Cs2Hg3Te4 in Ibam by DFT-PBE -> enthalpy of formation -0.53 eV/atom
Be4BO4N in Cmc21 by DFT-PBE -> enthalpy of formation -2.37 eV/atom
Rb3AuSi4 in Pmmn by r²SCAN+rVV10 -> net spin moment 0.00 μB/atom
NaIO4 in Pbcn by DFT (r2SCAN) -> enthalpy of formation -0.67 eV/atom [experiment: NaIO4 (I41/a): formation enthalpy = -429.3 kJ/mol (298.15 K)]
NpOsIr in Imma by DFT-PBE -> calculated density 19.11 g/cm3, energy relative to the most stable decomposition products 24 meV atom⁻¹, atomisation energy per atom 7.17 eV/atom, N(EF) 2.41 per eV per atom
Li2AlCrS4 in R-3m by DFT-PBE -> enthalpy of formation -1.13 eV/atom
NaLu3ZnO6 in R-3c by r²SCANh -> calculated direct band gap 5.40 eV, calculated density 9.35 g/cm3, energy relative to the most stable decomposition products 149 meV atom⁻¹
LaRh3Ga2 in P6/mmm by DFT (r2SCAN) -> net spin moment 0.00 μB/atom